{"compound": "phosphosilicate glass (P/Si molar ratio 0.125, simulated as Si₃₂P₄O₇₄)", "system": "reaction P=O + H2O → P(OH)-OH of one molecule with one P=O bond, at one 1.45 Å bond picked as typical, with the attacked P bonded to O at 1.45, O at 1.55, O at 1.55 and O at 1.59 Å, and the double bond's O to 1 P, with the molecule beside it, before it reacts", "method": "r2SCAN+rVV10", "remark": "the glass is a bond-switching model", "distance from the attacked P to the double bond's O [Å]": 1.45, "P(attacked)–O(molecule) distance [angstrom]": 3.58, "r(O_mol···H_transferred) [angstrom]": 0.98, "distance from the double bond's O to the transferred H [Å]": 4.42}
{"compound": "borophosphosilicate glass with three B and two P to 14 Si (modelled as Si28B6P4O75)", "system": "reaction P=O + NH3 → P(NH2)-OH of one molecule with one P=O bond, at one 1.45 Å bond picked as typical, with the attacked P bonded to O at 1.45, O at 1.57, O at 1.57 and O at 1.60 Å, and the double bond's O to 1 P, with the molecule beside it, before it reacts", "method": "r2SCAN+rVV10", "remark": "the glass is a bond-switching model; other bonds change too", "distance from the attacked P to the double bond's O [Å]": 1.45, "P(attacked)–N(molecule) distance [angstrom]": 3.66, "r(N_mol···H_transferred) [angstrom]": 1.02, "distance from the double bond's O to the transferred H [Å]": 3.59}